Calculated properties

InGaP2 (#31)
functional: HSEsol
calculated electronic band gap: 1.70 eV
observed: InGaP2 (phase not stated): band gap = 1.83 eV (p-type layer in tandem cell)

SnGeSe4 (#10), atomically thin sheet, layer number N = 1
functional: PBE+D3(BJ)
mean nearest-neighbour (NN) spacing: 2.611 Å
out-of-plane distance between the outermost atoms: 3.151 Å
cell parameter a: 3.712 Å
lattice constant b: 6.441 Å

Al2O3 (#160), (11-20) surface plane, 6.0 Å thick layer
functional: PBEsol
conduction band minimum below the vacuum level: 2.70 eV
observed: Al2O3 (phase not stated): electron affinity = 1.92 eV

ScGaO3 (#12)
functional: PBEsol
remark: without LO-TO splitting
ω_max(Γ): 721 cm⁻¹

HfTi3O8 (C222)
functional: PBEsol
formation energy from the elements: -3.27 eV atom⁻¹

CuAl5 (#10), (001) surface plane, 20.0 Å thick layer
functional: LDA
N(E) within ~0.2 eV of EF: 0.373 states/eV per atom

Al4P2AsSb (R3m)
functional: PET-MAD-S 1.6 (machine-learned potential)
cell volume per atom: 23.2 Å3/atom

Ga2Al4As3Sb3 (#6)
functional: PW91
reciprocal of the direction-averaged inverse hole effective mass: 0.136 m_e

InSb, (110) film, about 9 Å thick
functional: HSE06@PBE
conduction band minimum below the vacuum level: 3.68 eV

MgV2O6 (#12), (010) surface plane, 3.5 Å thick layer
functional: PBE
surface energy σ: 0.27 J/m2

Bi2InSbTe6, neutral V_Te (next to 2 Bi and 1 In) in a sheet, calculated in a cell of 20 atoms
functional: PBEsol
remark: doubtful
E_vac − E_VBM: 4.97 eV

Sb2GaP2As (#8)
functional: PBE+D3(BJ)
cell parameter a: 17.47 Å
lattice constant b: 3.804 Å
c-axis length: 9.652 Å
density: 4.666 g/cm3
mean nearest-neighbour (NN) spacing: 2.482 Å
angle β between the conventional lattice vectors a and c: 92.35 °

Ga3AlN4 (Pm), neutral N vacancy (site 3 of 4), 32-atom cell
functional: PBE+D3
remark: doubtful: the moment doesn't fit the electron count, so bands are partly filled on this k-mesh
net μ_spin per cell: 0.704 μ_B
maximum local spin moment: 0.229 μ_B

fluorite CaF2, (111) surface plane, 15.7 Å thick layer
functional: r2SCAN+D4
conduction band minimum below the vacuum level: 0.86 eV

MgCdGa2Al2O8 (#44)
functional: r2SCAN
cell parameter a: 5.856 Å
lattice constant b: 5.978 Å
c-axis length: 8.393 Å

Mg6As2BiSb (#42), neutral V_As, 30 atoms per supercell, pure elements as reference
functional: r2SCAN+D4
remark: doubtful: it includes the strain energy of another functional's geometry
ΔEf: 3.79 eV

AlGa3Sb4 (#156)
functional: PBE
cell volume per atom: 30.0 Å3/atom

TaNbCN (#160), neutral C_i, calculated in a cell of 28 atoms
functional: PBEsol
N(E) within ~0.4 eV of EF: 0.317 states/eV per atom

In2GaAlSb4 (#1), Hg_Ga, on 1 of 4 sublattice sites
functional: PBE
remark: doubtful
substitution energy E_sub: 0.81 eV

Zr2GeSi3O12 (#3)
functional: MACE-MPA-0+D3(BJ) (machine-learned potential)
cell volume per atom: 14.7 Å3/atom

PdTeSe (#156), (11-20) surface plane, 5.9 Å thick layer
functional: PBEsol
N(E) within ~0.2 eV of EF: 0.310 states/eV per atom

MoSeTe (#160)
functional: LDA
electron band mass: 0.54 m_e

GaAl4As3Sb2 (#160), (11-20) surface plane, 8.4 Å thick layer
functional: LDA
E_vac − E_VBM: 5.14 eV

Fe2Si (#164), (10-10) surface plane, 6.8 Å thick layer
functional: PBE
N(E) within ~0.2 eV of EF: 0.804 states/eV per atom
DOS spin polarization near EF: -21.09 %
maximum local spin moment: 2.337 μ_B